DFT results

Calculations on CaAg4Ga2 in R-3m with r2SCAN yield a mean atoms-in-molecules (AIM) basin volume for Ca of 14.6 Å3, a mean atoms-in-molecules (AIM) basin volume for Ag of 20.5 Å3 and a mean atoms-in-molecules (AIM) basin volume for Ga of 20.6 Å3.
With r2SCAN+rVV10, we obtain for Cs$_{2}$SrH$_{4}$ in I4/mmm a mean atoms-in-molecules (AIM) basin volume for Cs of 41.8 Å3, a mean atoms-in-molecules (AIM) basin volume for Sr of 20.0 Å3 and a mean atoms-in-molecules (AIM) basin volume for H of 18.3 Å3.
With r2SCAN, we obtain for Sc$_{2}$Zr$_{3}$Zn$_{3}$ in Immm a mean atoms-in-molecules (AIM) basin volume for Sc of 14.5 Å3, a mean atoms-in-molecules (AIM) basin volume for Zr of 20.6 Å3 and a mean atoms-in-molecules (AIM) basin volume for Zn of 22.2 Å3.
With r2SCAN, we obtain for Mg$_{2}$Pd$_{6}$Au in P4$_{2}$/mnm a mean atoms-in-molecules (AIM) basin volume for Mg of 5.4 Å3, a mean atoms-in-molecules (AIM) basin volume for Pd of 18.0 Å3 and a mean atoms-in-molecules (AIM) basin volume for Au of 20.4 Å3.
Calculations on Ni$_{6}$SiAs in P4/mmm with r2SCAN yield a mean atoms-in-molecules (AIM) basin volume for Ni of 10.3 Å3, a mean atoms-in-molecules (AIM) basin volume for Si of 10.8 Å3 and a mean atoms-in-molecules (AIM) basin volume for As of 13.8 Å3.
With r2SCAN, we obtain for Zr$_{2}$V$_{2}$FeCo in Amm2 a mean atoms-in-molecules (AIM) basin volume for Zr of 15.1 Å3, a mean atoms-in-molecules (AIM) basin volume for V of 14.7 Å3, a mean atoms-in-molecules (AIM) basin volume for Fe of 17.2 Å3 and a mean atoms-in-molecules (AIM) basin volume for Co of 16.3 Å3.
Calculations on Ta3W in Cm with r2SCAN yield a mean atoms-in-molecules (AIM) basin volume for Ta of 16.7 Å3 and a mean atoms-in-molecules (AIM) basin volume for W of 19.6 Å3.
Calculations on CaMnAs2 in P4/nmm with r2SCAN yield a mean atoms-in-molecules (AIM) basin volume for Ca of 14.0 Å3, a mean atoms-in-molecules (AIM) basin volume for Mn of 13.4 Å3 and a mean atoms-in-molecules (AIM) basin volume for As of 28.4 Å3.
With r2SCAN, we obtain for Zr$_{6}$NS in R32 a mean atoms-in-molecules (AIM) basin volume for Zr of 21.2 Å3, a mean atoms-in-molecules (AIM) basin volume for N of 12.5 Å3 and a mean atoms-in-molecules (AIM) basin volume for S of 21.0 Å3.
Calculations on TlCr$_{2}$OsO$_{8}$ in Cmmm with r2SCAN+U yield a mean atoms-in-molecules (AIM) basin volume for Tl of 14.5 Å3, a mean atoms-in-molecules (AIM) basin volume for Cr of 7.9 Å3, a mean atoms-in-molecules (AIM) basin volume for Os of 9.6 Å3 and a mean atoms-in-molecules (AIM) basin volume for O of 11.6 Å3.
With r2SCAN+U, we obtain for LaYNpO$_{6}$ in P-31c a mean atoms-in-molecules (AIM) basin volume for La of 19.9 Å3, a mean atoms-in-molecules (AIM) basin volume for Y of 12.8 Å3, a mean atoms-in-molecules (AIM) basin volume for Np of 14.1 Å3 and a mean atoms-in-molecules (AIM) basin volume for O of 16.0 Å3.
With r2SCAN+U, we obtain for MnAl2WO8 in Cmmm a mean atoms-in-molecules (AIM) basin volume for Mn of 6.7 Å3, a mean atoms-in-molecules (AIM) basin volume for Al of 3.2 Å3, a mean atoms-in-molecules (AIM) basin volume for W of 8.3 Å3 and a mean atoms-in-molecules (AIM) basin volume for O of 11.8 Å3.